Calculated properties

the short-circuited V/PbTiO3/V heterostructure (tetragonal P4mm film, all layers (001)-oriented) (16 cation planes thick, ending in TiO2 below and PbO above, bcc V strained to fit the film, abrupt single-domain model, polarized toward the top interface) was studied in r²SCAN+rVV10 (remark: not checked against measurements; the electrode is strained by up to 7.9%; carriers spilled into the film in r2SCAN+rVV10, so barriers and fields reflect a pinned band edge, not the interface), where its out-of-plane zero-field polarization of the structure in the film's middle equals 96.3 μC/cm² and its electric displacement field in the film's middle equals 96.5 μC/cm².
The oxygen recoil atom in disilicon dinitride oxide (sinoite structure, c < b < a, PKA bonded to 2 Si, 200-atom supercell, 0 K, recoil along [-0.25 0.08 -1], 75° from the direction to a bonded neighbor, impact parameter 0.5 Å with the Si atom 4.8 Å ahead) was studied in r²SCAN molecular dynamics (remark: this method missed its lab check in oxides; from the kinematics of one head-on collision with a free atom), where its minimum H ion energy to give the threshold recoil (for any lasting damage) equals 46.6 eV, its minimum He ion energy to give the threshold recoil (for any lasting damage) equals 16.2 eV, its minimum B ion energy to give the threshold recoil (for any lasting damage) equals 10.8 eV, its minimum F ion energy to give the threshold recoil (for any lasting damage) equals 10.5 eV, its minimum Ar ion energy to give the threshold recoil (for any lasting damage) equals 12.7 eV and its minimum As ion energy to give the threshold recoil (for any lasting damage) equals 17.9 eV.
missing O atom near the interface of amorphous HfO2 with amorphous In3GaZn2O8 (site with 3 In and 1 Zn neighbors in amorphous In3GaZn2O8, 2.5 Å away from interface 1) was studied in HISS (remark: one site in one model; a metastable level in HSE06; the glass itself may hold the carrier; a lower structure may be missing; the same calculation in HSE06 missed its lab check), where its transition level above valence band of amorphous In3GaZn2O8 (+2/+1) equals 2.96 eV.
A complex of a substitutional P impurity at the Si site and a substitutional C impurity at the O site in quartz (silica) (space group P3221, No. 154) (charge 0, spin 1/2, about C1 symmetry, nucleus: O with 2 Si at 1.61 to 1.63 Å, 2.81 Å from the atom with the most spin) was studied in HSE06, where its principal ¹⁷O hyperfine value (smallest in size) equals -0.25 MHz, its principal ¹⁷O hyperfine value (middle in size) equals -0.34 MHz, its principal ¹⁷O hyperfine value (largest in size) equals -13.1 MHz and its core-polarization part of the isotropic ¹⁷O hyperfine coupling equals 3.27 MHz.
Within transition-state theory on optB88-vdW//r²SCAN+rVV10, 1,3-diisopropylimidazol-2-ylidene adsorbed on clean ruthenium (0001) surface (cell footprint 1.01 nm²) (remark: not checked against measurements; crowded by its periodic images) is found to have a Arrhenius activation energy of molecular desorption (250 °C) of 2.71 eV, a log10 of the rate constant of molecular desorption in s⁻¹ (150 °C) of -12.4, a log10 of the rate constant of molecular desorption in s⁻¹ (250 °C) of -6.2, a log10 of the rate constant of molecular desorption in s⁻¹ (350 °C) of -2.0 and a log10 of the rate constant of molecular desorption in s⁻¹ (450 °C) of 0.9.
Within harmonic transition-state theory on rev-vdW-DF2, SiIN(C(CH3)(NCH3))(CH3)* → Me-amd* + SiI* on the Si-terminated CoSi2(111) surface (Me-amd: N,N'-dimethylacetamidinate) (remark: this method missed its lab check on barriers) is found to have a log10 of the forward rate constant in s⁻¹ (200 °C) of 1.8, a log10 of the forward rate constant in s⁻¹ (300 °C) of 3.7, a log10 of the forward rate constant in s⁻¹ (400 °C) of 5.0 and a log10 of the backward rate constant in s⁻¹ (300 °C, per site at unit coverages) of 5.0.
Within harmonic transition-state theory on RPBE//rev-vdW-DF2, O2* → 2 O* on EtCp-precovered Rh(111) (1.9 EtCp/nm²) (1.57 nm² of surface per periodic cell) is found to have a log10 of the forward rate constant in s⁻¹ (200 °C) of 12.2, a log10 of the forward rate constant in s⁻¹ (300 °C) of 12.3, a log10 of the forward rate constant in s⁻¹ (400 °C) of 12.4 and a log10 of the backward rate constant in s⁻¹ (300 °C, per site at unit coverages) of -11.2.
An O atom (bonded to 2 In and 2 Zn; 2.89 Å from the defect) at interstitial H (charge -1; as H on metal; nearest metals Zn at 1.8 Å, In at 1.8 Å, In at 2.6 Å, In at 3.2 Å and Ga at 3.3 Å) in InGaZnO4 with an amorphous structure was studied in LAK on r²SCAN geometries (remark: such values missed their lab check; a learned potential made the glass; usually not the lowest form at this charge; includes a lasting rearrangement of the glass; the sign means little, as η is near 1), where its quadrupole coupling C_Q of ¹⁷O equals 3.19 MHz.
Interstitial Pt in anatase (titanium dioxide) was studied in DD-RSH-CAM (remark: this charge state isn't settled), where its distance from the Pt atom to its nearest neighbour, O (charge +5) equals 1.88 Å, its distance from the Pt atom to its nearest neighbour, O (charge +4) equals 1.95 Å and its distance from the Pt atom to its nearest neighbour, O (charge +2) equals 2.00 Å.
Within r²SCAN+rVV10, a full inhibitor layer of bis(dimethylamino)dimethylsilane (bound by SiMe2(NMe2)2 → SiC4H12N* + C2H6N*) on clean tungsten (110) surface (1.48 nm² supercell, coverage of 1.3 molecules/nm²) is found to have a work function of 3.09 eV.
Substitutional Se in diamond cubic silicon (space group Fd-3m, No. 227) (net spin moment: 1 μB for charge +1, 0 μB for charge 0) was studied in HSE06 (remark: such values missed their lab check), where its relaxation energy (charge +1, from the geometry of charge 0) equals 0.02 eV, its Huang Rhys factor (charge +1, from the geometry of charge 0) equals 0.53, its effective phonon energy (charge +1, along the +1/0 configuration coordinate) equals 37 meV, its relaxation energy (charge 0, from the geometry of charge +1) equals 0.02 eV, its Huang Rhys factor (charge 0, from the geometry of charge +1) equals 0.52 and its effective phonon energy (charge 0, along the +1/0 configuration coordinate) equals 37 meV.
wurtzite Al0.83Sc0.17N with Ga on 16.7% of the cation sites (stress-free, one quasi-random Al32Sc8Ga8N48 cell, uniform polarization reversal through the layered hexagonal structure) was studied in PBEsol (remark: not checked against measurements), where its switching barrier equals 168.5 meV per formula unit and its energy of the reversed state relative to the start, with the dopants left in place equals 2.0 meV per formula unit.